r2SCAN run on Pt3Al (P-6m2), with the lattice vectors of Au3Al finished: resistivity times mean free path, ρλ (along c) = 17.78 10⁻¹⁶ Ω m²
PBEsol run on TiNiCo5 (P4/mmm), with the lattice vectors of TiNiPt5 (remark: doubtful; without LO-TO splitting) finished: highest zone-center phonon frequency = 171 cm-1
PBEsol run on Y2HfNbSi2 (P-4m2), on the lattice of Y2TaNbSi2 finished: resistivity from phonons at 300 K (in the basal plane) = 60.83 μΩ cm, resistivity from phonons at 300 K (along c) = 103.4 μΩ cm, electron-phonon coupling constant λ = 0.455, electrons' mean free path at 300 K = 2.843 nm
PET-MAD-S 1.6 (machine-learned potential) run on CaZn2O3 (P6_3mc) finished: elastic constant C44 = 8.37 GPa, Poisson's ratio (Hill average) = 0.422, longitudinal speed of sound in a polycrystal = 5.560 km/s, transverse speed of sound in a polycrystal = 2.043 km/s, elastic Debye temperature = 289.6 K